Computed values

r²SCAN gives Ti6In2C (Fm-3m) an interband contribution to ε$_{2}$ at 3 eV of 13 and an interband contribution to ε$_{2}$ at 5 eV of 5.4. r²SCAN gives Rh$_{5}$Zn$_{2}$Sn (No. 139) an interband contribution to ε$_{2}$ at 0.5 eV of 59, an interband contribution to ε$_{2}$ at 0.75 eV of 56, an interband contribution to ε$_{2}$ at 1 eV of 63, an interband contribution to ε$_{2}$ at 1.25 eV of 54, an interband contribution to ε$_{2}$ at 1.5 eV of 43 and an interband contribution to ε$_{2}$ at 2 eV of 27.